DFT-PBEsol predicts that NiPdSi (space group P6̄2m) has a ΔEf of -0.70 eV atom⁻¹.